Simulation summary

crystal, symmetry, case, method, remark, result
a Ga vacancy near the interface of Al2O3 on Ga-terminated GaAs(001), -, "9.0 Å into the GaAs from interface 2, the lower cation-terminated (001) face of GaAs against Al2O3, at a site bonded to 4 As", hybrid DFT (HSE06), one site in one model, "spin-only total magnetic moment of the supercell, charge state -1 2 μ_B; smallest As-As interatomic distance across the vacant site (charge state -1) 3.56 Å; highest Hirshfeld atomic spin density, on As, q = -1 0.47 μ_B"
reaction Ru(EtCp)2* → Ru(cyclo[C(CH2CH3)CCHCHCH])(EtCp)* + H* on Ru(10-15) precovered with 5.9 NH per nm², -, 1.69 nm² surface supercell, harmonic transition-state theory on r2SCAN+rVV10//rev-vdW-DF2, "the same calculation in rev-vdW-DF2 missed its lab check on clean surfaces' barriers; the layer rearranges into a higher form than its reference, and a lower one may exist; an adsorbate's ring lies on the surface, and has nearly left its metal; an adsorbed state may be short-lived; the search may have missed a lower arrangement of the layer; the barrier may be too low, as DFT didn't follow the whole path; may be too fast, as any rise to the separated fragments isn't counted", "200 °C forward rate constant, log10(k/s⁻¹) 10.7; 300 °C forward rate constant, log10(k/s⁻¹) 11.1; 400 °C forward rate constant, log10(k/s⁻¹) 11.4"
sublimation 1/2 In2(C7H16NO2)2(Me)4(s) → InC9H22NO2(g) (C7H16NO2 has SMILES COCCNCC(C)(C)[O-]), -, "molecular solid, P1̄, 2 f.u. per primitive cell, assumed isostructural with the aluminum analogue", r2SCAN-D4//rev-vdW-DF2, the same calculation in rev-vdW-DF2 missed its lab check on differences between like compounds, electronic sublimation energy (no vibrational corrections) 138.4 kJ mol⁻¹; ΔH_sub(298 K) estimated as ΔE_static − 2RT 133.5 kJ mol⁻¹
amorphous InZnO_x (In/Zn = 1/2), -, "O atom (bonded to 2 In and 2 Zn; 3.48 Å from the defect) at interstitial H (charge +1; as a hydroxyl; nearest metals Zn at 2.3 Å, Zn at 2.4 Å, Zn at 2.5 Å, In at 2.6 Å and Zn at 2.7 Å)", DFT (r2SCAN), "not checked against measurements; a learned potential made the glass; includes a lasting rearrangement of the glass; without the cell's charged background, about 0.2 eV higher per unit of positive charge; with the core hole its sign may differ", "O 1s binding energy shift in the initial-state approximation, relative to the O mean in the pristine film 0.05 eV; initial-state oxygen 1s core-electron binding energy minus that of the same atom without the defect -0.35 eV"
amorphous InGaZnO_x (In/Ga/Zn molar ratio 2/3/1), -, "O atom (neighbours Zn at 1.92 Å (which has 4 O), Ga at 1.95 Å (4 O), In at 2.19 Å (5 O), In at 2.46 Å (6 O); 2.85 Å from the defect) at an O vacancy (charge 0; the missing O was bonded to 1 In and 2 Ga; nearest metals Ga at 1.6 Å, In at 1.7 Å, Ga at 2.2 Å, Zn at 2.9 Å and In at 3.1 Å)", r2SCAN ΔSCF, not checked against measurements; a learned potential made the glass, O 1s core-level binding energy shift relative to the O average in the defect-free film 0.48 eV
SiH3N(CH3)2 adsorbed on Si-terminated CoSi2(111) precovered with 6.3 CH2CHCH2 per nm², -, 1.12 nm² cell, optB88-vdW//rev-vdW-DF2, the same calculation in rev-vdW-DF2 missed its lab check on clean surfaces; the surface itself rearranges; the search may have missed a lower arrangement of the layer; it binds differently on the clean surface, "E_ads − E_ads(clean surface), positive if weaker 0.47 eV"
α-aluminum oxide, -, "rhenium replacing aluminum, total spin moment of 3 μB in the +1 charge state and 2 μB in the 0 charge state", HISS, -, generalised configuration coordinate offset ΔQ between the +1 and 0 charge states 0.98 amu^½ Å; largest shift in atomic position between the relaxed +1 and 0 charge states 0.08 Å
low-cristobalite SiO₂(101) (single-silanol coverage: 4.9 nm⁻²), -, "band of the antisymmetric N-C stretch of CH3 bonded to N (3 modes per cell) at the reacting site after the step Mg-O-H* + Hf(NMe2)4 → Mg-O-Hf(NMe2)3* + HNMe2 (earlier: MgCp2 binds at O-H and loses Cp as CpH, then H2O replaces the grafted group's Cp with OH, releasing CpH), 1.6 nm² supercell", DFT-PBEsol, not checked against measurements; the product may have lower forms, surface-normal component of the infrared intensity per cell 38 km/mol
"HfO₂ (amorphous, 6.7 surface OH per nm²)", -, "surface O atom (bonded to 2 H and Hf; donating an H bond to Cl, donating an H bond to O; 1.2 Å below the adsorbate-free surface's top heavy atom) beside intact adsorbed GaCl3, coverage = 0.84/nm2", HSE06 ΔSCF on r2SCAN+rVV10 geometries, "its lab check passed, but had no case like this; one small patch, and a learned potential made the glass; a bond of the surface opens", "O 1s binding energy (referenced to the vacuum level of the adsorbate-free surface, calibrated to one measured line) 537.72 eV; XPS chemical shift of O 1s from the substrate component 3.37 eV"
oxidation of the Ge–Si bond in SiGe (modeled by the cluster Ge(OH)₃-SiH₃) by H₂O₂ combined with HCl in aqueous solution, -, stepwise oxidation by 1 molar preassociated etchant with 3 added explicit waters, ωB97M-V/C-PCM//B3LYP-D4, this method missed its lab check; the change with temperature is unreliable; ωB97M-V's barriers for Ge and SiGe are far above those from measured etch rates, log10 of the pseudo-first-order Eyring rate constant per bond in s⁻¹ at 80 °C and 1 mol/L preassociated etchant -0.7
B-Nb2O5, C2/c, Co on Nb's site, r2SCAN with HSE06 band edges, a further charge may be stable; this method missed its lab check, minimum stable charge q_min -3 e
reaction ZrBr* + H* → Zr* + HBr* on Al-terminated D023-ZrAl3(110), -, -, RPBE//rev-vdW-DF2, this method puts whole depositions too far uphill, reaction energy for separately adsorbed reactants and products 2.61 eV
unpassivated tetragonal W₂N(001) slab with the β-Mo₂N structure, -, "ordered monolayer of the thiol C10H5F17S (R-SH → RS* + ½ H2, R = 1H,1H,2H,2H-perfluorodecyl), packing density 3.64 molecules/nm², 2 per supercell", r2SCAN+rVV10 on rev-vdW-DF2 geometries, "not checked against measurements; the uncoated surface has a lower, rebuilt form", SAM formation energy per molecule vs the unfunctionalized surface and gas-phase precursor (negative if exothermic) -3.20 eV
(110)-oriented silicon with hydrogen surface termination outside the reaction site, -, "band of the Si-O stretch of OH bonded to Si (mixed with the bend of OH bonded to Si; motion of the slab's own bonds; one mode per cell) at the reacting site after the step H2O(g) → OH* + H* (at two bonded surface atoms (bare Si and bare Si)), 1.3 nm² supercell", DFT-PBEsol, "not checked against measurements; the product may have lower forms; rough, from few k-points", IR intensity per cell summed over both in-plane directions 66 km/mol
a shorted capacitor of polar (Pca21) Hf0.5Zr0.5O2 (111) between Ru(0001) electrodes, -, "6 cation planes thick, ordered alloy, hcp Ru strained to fit the film, single domain, polarization counted from cubic fluorite, with Ga in place of all the outermost cations and 1/2 O removed for each outermost cation at its top interface", PBEsol with a finer k-mesh on r2SCAN+rVV10 geometries, not checked against measurements; an interface reacted, "energy asymmetry between the polar states, E(Pup) − E(P_down) -0.63 J/m²"
"O vacancy with one H inside, in amorphous InTaO (cation ratio In:Ta = 5:1)", -, -, HISS, "a learned potential made the glass; not checked against measurements; single trapped electrons weren't searched, and may be lower in hybrids; at some sites another trap is over 1 eV lower", "standard deviation of the (+1/-1) charge transition level over sites 0.16 eV; transition energy E(+1/-1), standard deviation over sites, after any downhill jump in each charge state 0.26 eV"
bare AlN(101̄0) surface, -, "ordered monolayer of the thiol C11H24S (R-SH → RS* + H*, R = undecyl, H* on a surface anion), packing density 3.24 molecules/nm², 1 per supercell", optB88-vdW on rev-vdW-DF2 geometries, not checked against measurements, SAM formation energy per molecule vs the unfunctionalized surface and gas-phase precursor (negative if exothermic) -4.25 eV
3C-silicon carbide, F4̄3m, "silver replacing silicon, energetically preferred configuration in each charge state", DD-r2SCAN, not checked against measurements, "defect relaxation volume for q = 0 8.7 Å3; slope of the defect formation energy versus biaxial strain in the (001) plane (tensile positive) for charge state 0 -172 meV/%; slope of defect formation energy vs. axial tensile strain, uniaxial stress in the [110] direction, q = 0 -91 meV/%"
amorphous InGaZnO_x (In/Ga/Zn molar ratio 2/1/1), -, "O atom (bonded to 2 Ga and 1 Zn; 2.93 Å from the defect) at an O vacancy with one H 2.3 Å away (charge -1; as H on metal; the missing O was bonded to 1 In, 1 Ga and 1 Zn; the metals nearest to the vacant site are Ga at 1.6 Å, In at 1.8 Å, Zn at 2.6 Å, Zn at 2.9 Å and Ga at 3.4 Å)", HSE06 on r2SCAN geometries, "such values missed their lab check; a learned potential made the glass; metals trap two of the electrons, and in HSE06 such forms are almost never as stable as charge +1", oxygen-17 quadrupolar coupling C_Q 5.02 MHz
m-zirconium dioxide, -, "complex formed by lanthanum replacing zirconium and lanthanum replacing zirconium, charge -1, spin 1/2, about C1 symmetry, nucleus: O with 2 Zr at 2.09 to 2.15 Å and 2 La at 2.39 to 2.40 Å, 2.52 Å from the atom with the most spin", PBEsol on HSE06 geometries, "this charge is never the stable one; the sign means little, as η is near 1", quadrupolar coupling constant χ of oxygen-17 -1.27 MHz
Ge dangling bond backed by two Si and one Ge near the interface of SiO₂ on relaxed Si₀.₅Ge₀.₅(001), -, "0.5 Å into the Si0.5Ge0.5 from interface 2, total charge 0, reaction: Ge-H → H in one of that atom's back bonds", HISS, one path at one site in one model; the same calculation in HSE06 missed its lab check, ΔE‡ (forward) 1.66 eV
β-silicon nitride, -, "complex formed by hafnium replacing silicon and germanium replacing silicon, energetically preferred configuration in each charge state", DFT (r2SCAN), not checked against measurements, "lowest principal value of the defect elastic dipole, q = -2, Fermi energy at the valence-band maximum (expansion positive) 9.5 eV; intermediate principal double-force moment of the defect (elastic dipole, positive = expansive), charge -2, Fermi level at the top of the valence band 25.7 eV; P1 in the -2 charge state for EF = Ev (elastic dipole principal values ordered P1 ≥ P2 ≥ P3, positive for dilatation of the crystal) 41.9 eV"
a-InGaZnO₄ terminated by OH at an areal density of 6.9 nm⁻², -, "band of the Si-H stretch of SiH3 bonded to O (the 2nd highest in wavenumber of 3 such; one mode per cell) at the reacting site before the step O-SiH3* + H2O → O-SiH2(OH)* + H2 (earlier: SiH3(NiPr2) binds at O-H and loses NiPr2 as HNiPr2), 1.2 nm² supercell", r2SCAN+rVV10, "not checked against measurements; one small patch, and a learned potential made the glass", surface-normal component of the infrared intensity per cell 32 km/mol
"C-doped AlAs (F-43m, 3.4×10²⁰ cm⁻³, 1.56% of As sites substituted)", -, "periodically repeated neutral dopants, lattice constants fixed at the undoped r2SCAN values, no SOC", LAK on r2SCAN geometries, the same calculation in HSE06 missed its lab check, optical m* for p-type carriers 0.563 m0; unscreened plasma frequency 0.914 eV